Computed values

Ge₂RuO₆ (P3̄1m, trigonal) by DFT-HSE06 => calculated smallest valence-to-conduction band separation at the same k-point 1.55 eV
NbRbCs₂Se₄ (P2₁/c, monoclinic) by HSEsol => calculated smallest valence-to-conduction band separation at the same k-point 2.89 eV, calculated band gap with SOC 2.86 eV, mass density 4.24 g/cm³, E_hull (compound itself excluded from the hull) 0 meV atom⁻¹
PbNaCs₄NS₃ (P1, triclinic) by DFT-HSE06 => calculated smallest valence-to-conduction band separation at the same k-point 1.47 eV, mass density 3.92 g/cm³
HfPtAg₂O₅ (P1̄, triclinic) by DFT-r2SCAN => calculated smallest valence-to-conduction band separation at the same k-point 0.59 eV